1. H-covered Ni(110) at a coverage of 17.7 H atoms/nm², starting from the clean surface, surface unit cell of 0.68 nm²: r2SCAN+rVV10 (remark: its electronic state is in doubt; this method missed its lab check on level shifts) work function Φ 5.29 eV, work function shift with respect to the unmodified surface 0.98 eV
2. indium gallium oxide (amorphous, 1 In per 2 Ga), O vacancy (charge +1; the missing O was bonded to 2 In and 2 Ga; nearest metals Ga at 1.7 Å, In at 2.0 Å, In at 2.4 Å, Ga at 2.5 Å and Ga at 3.4 Å): DFT-HSE06 (remark: not checked against measurements; a learned potential made the glass) energy with respect to the mean of the two adjacent charge states (positive means this state is never stable) 0.45 eV
3. amorphous Al2O3 surface bearing 7.2 OH groups per nm², reaction Mo(C6H6)2 → Mo(C6H6)* + C6H6 at a full inhibitor layer of bis(dimethylamino)dimethylsilane (bound by SiMe2(NMe2)2 + H* → SiC4H12N* + C2H7N; 1.8 per nm²), less one molecule per cell,, 1.11 nm² surface unit cell: r2SCAN+rVV10 (remark: not checked against measurements; from a constrained structure, not a true saddle; one patch of a glass that a learned potential made; the slab has a lower form; the true top may be higher) activation energy E_a referenced to the adsorbed state 1.03 eV
4. gallium zinc oxide (amorphous, 5 Ga per 1 Zn), Ga atom (bonded to 5 O at 1.88 to 2.12 Å), pristine, quenched model 2: r2SCAN with semicore states (remark: such values missed their lab check; a learned potential made the glass) C_Q (e²qQ/h) of ⁷¹Ga 11.3 MHz